First-principles data

crystal, symmetry, method, energy of formation [eV/atom]
orthorhombic Mn2PdPt, "Pmmm, No. 47", r2SCAN, -0.66
rhombohedral NaYZn2Se4, "R-3m, No. 166", r²SCAN+rVV10, -1.34